{"compound": "an O vacancy with added 2 H near the interface of HfO2 on Si(001)", "system": "2.7 Å into the amorphous HfO2 from interface 1, the upper (001) face of Si against HfO2", "method": "HSE06", "remark": "one site in one model; this method missed its lab check", "isotropic HFCC (29Si) of the atom with the largest spin population, charge state +1 [MHz]": -194.9}
{"compound": "a Si vacancy with added H near the interface of HfSiO4 on Si(001)", "system": "3.1 Å into the Si from interface 1, the upper (001) face of Si against HfSiO4", "method": "HSE06", "remark": "one site in one model; this method missed its lab check", "isotropic HFCC (29Si) of the atom with the largest spin population, charge state 0 [MHz]": -252.1}